Q: What does r²SCAN+U give for Ca₃NpO₆ (R3̄, rhombohedral)?
A: The mean Bader atomic volume of calcium is 12.3 Å^3, the mean Bader atomic volume of neptunium is 14.1 Å^3 and the mean Bader atomic volume of oxygen is 16.6 Å^3.

Q: What does r²SCAN+rVV10 give for Mg₃AsP (P2₁/m, monoclinic)?
A: The mean Bader atomic volume of magnesium is 7.0 Å^3, the mean Bader atomic volume of arsenic is 48.9 Å^3 and the mean Bader atomic volume of phosphorus is 50.0 Å^3.

Q: What does r2SCAN meta-GGA give for Y₂Pd₉Sn (P4/mmm, tetragonal)?
A: The mean Bader atomic volume of yttrium is 13.2 Å^3, the mean Bader atomic volume of palladium is 17.7 Å^3 and the mean Bader atomic volume of tin is 15.6 Å^3.

Q: What does r2SCAN meta-GGA give for YCoRuP2 (I-4m2)?
A: The mean Bader atomic volume of yttrium is 13.8 Å^3, the mean Bader atomic volume of cobalt is 11.5 Å^3, the mean Bader atomic volume of ruthenium is 15.8 Å^3 and the mean Bader atomic volume of phosphorus is 15.8 Å^3.